First-principles data

SiO2 (space group Ima2), +1.5% biaxial strain in the (001) plane, other dimensions held; PBEsol; nearest-neighbor distance averaged over all atoms 1.630 Å; distance from silicon to the closest atom in its first coordination shell 1.626 Å; largest Si–ligand distance in the first coordination shell 1.640 Å
Sn2Si5 (space group R3m), on the lattice of Ge2Si5; PBEsol; nearest-neighbor distance averaged over all atoms 2.327 Å; average distance from the Sn site to its 4 nearest neighbors 2.518 Å